Within HSE06 on r²SCAN geometries, a Zn atom (bonded to 4 O; 2.29 Å from the defect) at an O vacancy (charge +2; the missing O was bonded to 1 Ga and 3 Zn; nearest metals Ga at 1.8 Å, Zn at 2.0 Å, Zn at 2.3 Å, Zn at 2.5 Å and Ga at 2.9 Å) in In-Ga-Zn oxide (amorphous, 1:1:4 metal atomic ratio) (remark: such values missed their lab check; a learned potential made the glass) is found to have a quadrupole coupling C_Q of ⁶⁷Zn of 29.4 MHz.
Within r²SCAN, interstitial H in amorphous In-Sn-O with an In/Sn atomic ratio of 9/1 (charge -1, as a hydroxyl whose O is bonded to In at 2.20 Å, In at 2.26 Å, In at 2.35 Å, with the next O 1.68 Å from H) (remark: a learned potential made the glass; this method's wavenumbers just missed their lab check) is found to have a harmonic O-H stretch wavenumber of 3012 cm-1, a O-H bond length of 1.001 Å and a Bader charge of H of 0.60 e.
perovskite SrZrO3 with 1 Mg for Zr and 1 W for Zr in 8 formula units (lowest arrangement found, stress-free, space group P-1, pseudocubic axes a ≤ b ≤ c) was studied in GGA-PBEsol (remark: the same calculation in PBEsol on the r2SCAN+rVV10 structure missed its lab check), where its optical permittivity along a equals 4.68, its optical permittivity along b equals 4.70 and its optical permittivity along c equals 4.67.
Pbca-ZrO2 (antipolar orthorhombic polymorph) (clamped to the polar phase's (101) plane at -2% biaxial strain, in its own lowest orientation) was studied in r²SCAN (remark: not checked against measurements), where its computed band gap equals 4.37 eV.
Within r²SCAN ΔSCF on r²SCAN+rVV10 geometries, a surface Ti atom (bonded to 4 O, and to O of the adsorbate; 1.5 Å below the adsorbate-free surface's top heavy atom) beside reacted butanal (turned into C4H9O2 (with OH from the slab, on Ti)) on hydroxyl-covered anatase TiO2(001) with a terminal OH density of 4.7 × 10¹⁴ cm⁻² (coverage 0.78 per nm²) (remark: the real surface's full reconstruction is left out; its calibration, in a metal, may not carry over; other products may be lower; less sure for a transition metal in a compound) is found to have a core-level Ti 2p3/2 binding energy (from the vacuum level of the adsorbate-free surface, calibrated to one measured line) of 463.13 eV.
Within rev-vdW-DF2, an ordered monolayer of the phosphonic acid C8H19O3P (R-PO(OH)2 → RPO3H* + ½ H2, R = octyl) on bare Ni(111) substrate (3.21 molecules per nm², 1 per cell) (remark: this kind of calculation missed its lab check; such tilts were far too large) is found to have a tilt of the tails from the surface normal of 55 degrees.
Within r²SCAN, Cr at the coincidence interface of Ru(0001) with N-terminated TiN(111) (most stable site, one solute atom per 1.01 nm², matched at 16:13 surface cells, rotated by 13.9°, TiN strained by 0.3% and 0.3%) (remark: an idealized interface, with no sites tried inside the TiN) is found to have a shortest Cr-N distance from the solute of 2.01 Å, a shortest Cr-Ru distance from the solute of 2.69 Å, a Bader charge of the Cr solute of 1.18 e, a Hirshfeld magnetic moment of the Cr solute of 2.38 μB and a Voronoi volume of the Cr solute of 12.2 Å³.
VSi2 in P6222 (C40 structure, in shear on (11-21) along [-12-1-3], other stresses relaxed) was studied in RPBE, where its true shear stress (at 21% shear strain) equals 20.1 GPa and its true shear stress (at 24.5% shear strain) equals 19.5 GPa.
A Br atom (bonded to Ga; accepting 2 H bonds from O; one of 3 alike) of intact adsorbed GaBr3 on surface-hydroxylated (0001) α-Al2O3 (areal density of bridging OH = 15.3 nm⁻²) (coverage 0.73 per nm²) was studied in HSE06 ΔSCF on r²SCAN+rVV10 geometries (remark: not checked against measurements), where its core-level Br 3d5/2 binding-energy shift (relative to Br bonded to Ga in gaseous GaBr3) equals -2.45 eV.
The (Al_La–Y_La) defect complex in A-La2O3 (charge +1, spin 1/2, about C1 symmetry, nucleus: Y with 7 O at 2.25 to 2.61 Å, part of the defect, 2.47 Å from the atom with the most spin) was studied in PBEsol on HSE06 geometries (remark: a lower, rearranged state exists), where its net spin on the atom (in its Voronoi cell) equals -0.008 electrons.
Within r²SCAN+rVV10, the band of the skeletal bend at CH bonded to two C and Hf (the lower in wavenumber of 2 such; 4 modes per cell) at the reacting site after the step O-H* + HfCp2Cl2 → O-Hf(C5H5)2Cl* + HCl on hydroxyl-terminated monoclinic HfO2(-111) with 2.3 terminal and 2.3 bridged OH per nm² (1.3 nm² cell) (remark: such values missed their lab check in r2SCAN+rVV10; the product may have lower forms) is found to have a harmonic wavenumber of the band's lowest mode of 619 cm-1 and a harmonic wavenumber of the band's highest mode of 628 cm-1.
Within r²SCAN, a Zn atom (neighbours O at 1.92, 1.94 and 2.07 Å; H at 1.62 Å; nearest metal Zn at 2.73 Å; 1.62 Å from the defect) at an O vacancy holding one H (charge -1; as H on metal; the missing O was bonded to 1 In, 1 Ga and 2 Zn; nearest metals In at 2.0 Å, Zn at 2.0 Å, Zn at 2.1 Å, Ga at 2.2 Å and Zn at 3.4 Å) in In-Ga-Zn oxide (amorphous, 1:1:2 metal atomic ratio) (remark: such values missed their lab check; a learned potential made the glass; metals trap two of the electrons, and in HSE06 such forms are almost never as stable as charge +1) is found to have a quadrupole coupling C_Q of ⁶⁷Zn of 18.3 MHz and a field-gradient asymmetry η of 0.14.
Within r²SCAN, Pd_i in WO3 in P2_1/c, #14 is found to have a Bader charge of the Pd atom (defect charge +4) of 1.50 e, a Bader charge of the Pd atom (defect charge +3) of 1.31 e, a Bader charge of the Pd atom (defect charge +2) of 1.00 e, a Bader charge of the Pd atom (defect charge +1) of 0.77 e and a Bader charge of the Pd atom (defect charge 0) of 0.60 e.
diffusion of the pair of substitutional P and a vacancy on Ni sites in bulk MnP-type NiSi was studied in GGA-PBEsol (remark: not checked against measurements; the defect's lowest form includes an antisite, and might come apart), where its migration barrier equals 2.33 eV.
Within LAK on r²SCAN geometries, an O atom (bonded to 2 In and 1 Zn; 3.08 Å from the defect) at an O vacancy with one H 2.1 Å away (charge -1; as H on metal; the missing O was bonded to 1 Ga and 3 Zn; the metals nearest to the vacant site are Ga at 1.7 Å, Zn at 1.8 Å, Zn at 2.0 Å, Zn at 2.6 Å and Zn at 2.7 Å) in amorphous InGaZnO4 (cooled at 270 K/ps) (remark: such values missed their lab check; a learned potential made the glass; it may ionize in a larger cell; metals trap two of the electrons, and in HSE06 such forms are almost never as stable as charge +1; includes a lasting rearrangement of the glass) is found to have a quadrupole coupling C_Q of ¹⁷O of 4.29 MHz.
Within G0W0@ωB97X-D3(BJ)//ωB97X-D3(BJ), gaseous GeH3F (name: fluorogermane) is found to have a binding energy of occupied level 1 (counted from the highest, with levels of like energy grouped) of 12.8 eV, a binding energy of occupied level 2 (counted from the highest, with levels of like energy grouped) of 15.1 eV and a binding energy of occupied level 3 (counted from the highest, with levels of like energy grouped) of 19.6 eV.
Within r²SCAN ΔSCF on r²SCAN+rVV10 geometries, a surface Co atom (bonded to 9 Co, and to 2 C of the adsorbate; 0.3 Å above the adsorbate-free surface's top heavy atom) beside the adsorbed product of the step W(CO)5* → W(CO)4* + CO* (earlier: W(CO)6 dissociates at its bond to CO) on adsorbate-free Co(0001) (coverage 1.19 per nm²) (remark: its lab check passed, but had no case like this; the product may have lower forms; about the mean of a spin-split line) is found to have a core-level Co 2p3/2 binding-energy shift (relative to the substrate's own line) of 0.24 eV, an initial-state part of the Co 2p3/2 shift (relative to the substrate's own line) of -0.10 eV and a final-state (screening) part of the Co 2p3/2 shift (relative to the substrate's own line) of 0.34 eV.
Within r²SCAN+rVV10, the reaction Mg-O + NH3 → Mg-NH2 + H-O of one molecule with one Mg-O bond in amorphous phase of CaMgSi2O6 (at one 2.1 Å bond picked for a low transition state, with the attacked Mg bonded to 5 O, and the leaving O to 1 Si, 2 Mg and 1 Ca at angles of 94°, 96° and 163° to the bond) (remark: barely checked against measurements; a learned potential made the glass; other bonds change too; probably about 0.2 eV too low, to judge by coupled cluster on molecules; the search is unsure in glasses with a metal) is found to have a transition-state energy (relative to the free gas and the empty glass) of 0.81 eV and an activation barrier (from the molecule's lowest state beside the bond) of 1.29 eV.
Within HSE06 on r²SCAN geometries, an In atom (bonded to 5 O at 2.03 to 2.64 Å) in amorphous In-Zn mixed oxide with a molar In-to-Zn ratio of 2:1 (defect-free, quenched sample 6) (remark: such values missed their lab check, which had only other elements; a learned potential made the glass) is found to have a quadrupole coupling C_Q of ¹¹⁵In of -146 MHz.
Within PBEsol on rescaled r²SCAN geometries, a self-supporting film (orientation (10-10), thickness 1.9 nm) of Al3Pd2 in P-3m1, #164 (16 atomic layers, both faces Al-terminated, 300 K, current along [0001]) (remark: not checked against measurements) is found to have a ballistic conductance per width (Fermi level shifted by -0.2 eV) of 9.03 G₀/nm, a ballistic conductance per width (Fermi level shifted by -0.1 eV) of 8.51 G₀/nm, a ballistic conductance per width (Fermi level shifted by +0.1 eV) of 8.32 G₀/nm and a ballistic conductance per width (Fermi level shifted by +0.2 eV) of 8.98 G₀/nm.
Within binary-encounter-Bethe (BEB) theory on G0W0 levels//ωB97X-D3(BJ), gaseous CoF2(NH2) (name: amidodifluorocobalt) (remark: not checked against measurements) is found to have an electron-impact ionization rate coefficient (Maxwellian electrons, kT = 2 eV) of 6.7e-17 m³/s, an electron-impact ionization rate coefficient (Maxwellian electrons, kT = 3 eV) of 7.6e-16 m³/s, an electron-impact ionization rate coefficient (Maxwellian electrons, kT = 5 eV) of 6.5e-15 m³/s and an electron-impact ionization rate coefficient (Maxwellian electrons, kT = 10 eV) of 4.2e-14 m³/s.
HfO2:S in the polar Pca21 orthorhombic phase, 3.12% anion-site substitution (stress-free, Hf32O62S2 cell) was studied in GGA-PBEsol (remark: not checked against measurements), where its lattice constant a equals 5.259 Å, its lattice constant b equals 5.054 Å and its lattice constant c equals 5.054 Å.
Within HSE06-D3//r²SCAN+rVV10, pyridine adsorbed on AlN(0001), with three F for every four top Al atoms (coverage 1.00 per nm², intact) (remark: not checked against measurements; the slab has an unscreened polarization field; a bond of the surface opens) is found to have an adsorption energy (negative if bound) of -2.52 eV.
Interstitial Cl in ZrSiO4 in I41/amd was studied in r²SCAN with HSE06 band edges (remark: a lower state may be missing; such peaks were too low in GaN), where its emission peak if radiative (electron capture at charge 0) equals 2.09 eV.
the gas-phase dissociation Hf(CF3)(NMe2)3⁺ (rearranged) → Hf(NMe2)3 + CF3⁺ was studied in ωB97M-V//ωB97X-D3(BJ) (remark: not checked against measurements), where its dissociation energy at 0 K equals 6.75 eV.
gaseous LaCp3 (name: tris(cyclopentadienyl)lanthanum) was studied in binary-encounter-Bethe (BEB) theory on G0W0 levels//ωB97X-D3(BJ) (remark: not checked against measurements), where its electron-impact ionization rate coefficient (Maxwellian electrons, kT = 2 eV) equals 2.4e-15 m³/s, its electron-impact ionization rate coefficient (Maxwellian electrons, kT = 3 eV) equals 1.5e-14 m³/s, its electron-impact ionization rate coefficient (Maxwellian electrons, kT = 5 eV) equals 7.5e-14 m³/s and its electron-impact ionization rate coefficient (Maxwellian electrons, kT = 10 eV) equals 3.4e-13 m³/s.
initially bare InP(110), after adsorbing 1.4 N per nm² (1.47 nm² cell) was studied in r²SCAN+rVV10 (remark: a rebuilt layer, which a real surface needn't reach; this coverage is unstable against its neighbours, or a lower structure was missed), where its number of broken back bonds in the cell equals 3.
One Kr atom in amorphous phase of Ga2O3 (at one cell's bottleneck, in a ring of 6 Ga and 6 O atoms, centred 1.23 Å from the nearest atom of the undisturbed glass, closest contact Kr to O 2.53 Å) was studied in r²SCAN on r²SCAN+rVV10 geometries (remark: not checked against measurements; a learned potential made the glass; bonds of the glass change; a lower path may be missing), where its barrier to permeation (highest point of the easiest path through the glass, relative to the free gas) equals 5.95 eV and its barrier to diffusion (highest point of the easiest path through the glass, relative to the lowest site) equals 4.05 eV.
one Re atom on free-standing monolayer 1T-HfS2 with one S vacancy in the upper face was studied in RPBE on r²SCAN+rVV10 geometries (remark: the same calculation in r2SCAN+rVV10 missed its lab check), where its binding energy (at its deepest site, against the free atom, positive if bound) equals 4.05 eV, its energy relative to the free atom (at the transition state for passing through) equals -2.13 eV, its energy relative to an adatom on the pristine sheet (at its deepest site) equals -0.75 eV and its energy relative to an adatom on the pristine sheet (at the transition state for passing through) equals 1.17 eV.
Within B3LYP-D4/C-PCM, the first transition state in the aqueous oxidation of the Si-H bond of Si(SiH3)3-H (a cluster model of silicon) by H2O2 (2 further explicit waters, etchant at 1 mol/L, multistep oxidation; at this point: Si-O forms) is found to have a Si-H distance (bond to the leaving group) of 1.546 Å, a magnitude of the imaginary frequency of 71 cm-1, a Si-O distance (forming bond) of 2.191 Å and an angle between the forming bond and the bond to the leaving group of 174 degrees.
The reaction Mg* + Cl* + CH3SH(g) → Mg(SCH3)* + HCl(g) at a top Mg atom (originally bonded to 5 Cl) on MgCl2(10-14) (1.56 nm² cell) was studied in ωB97M-V//r²SCAN+rVV10 (remark: not checked against measurements), where its reaction energy of the ligand's uptake equals 0.65 eV.
Within PBEsol on r²SCAN geometries, silver diffusing by the vacancy mechanism in HfC in Fm-3m, #225 (on C's site, paired with a vacancy of C) (remark: not checked against measurements; activation energies built on it missed their lab check) is found to have a migration barrier (in all three dimensions) of 3.68 eV and a top of the highest hop in which the guest moves (above the lowest guest-vacancy pair) of 2.25 eV.